crystal; space group; case; theory; work function φ [eV]
Co2NiGe2; Pmma; (211) surface; r²SCAN; 4.64
rutile IrO2; -; (1 0 1) slab; r²SCAN; 5.33